| Compound | Symmetry | Method | ⟨d⟩ from the Bi site to its 5 NNs [angstrom] |
|---|---|---|---|
| monoclinic PdBi2S6 | C2/m | rev-vdW-DF2 | 2.906 |